Crystal, Method, Remark, Reaction energy with each species adsorbed separately [eV]
elementary step cyclo[CH(CH2CH3)CH2CH2CH2CH2CH2]* → cyclo[C(CH2CH3)CH2CH2CH2CH2CH2]* + H* on the Mo(111) surface, RPBE//rev-vdW-DF2, not checked against measurements, 0.51
decomposition of surface-bound Ru(CH3) to surface-bound Ru(CH2) and hydrogen adatom on Ru(0001), r2SCAN+rVV10//rev-vdW-DF2, this method puts whole depositions too far uphill, -0.16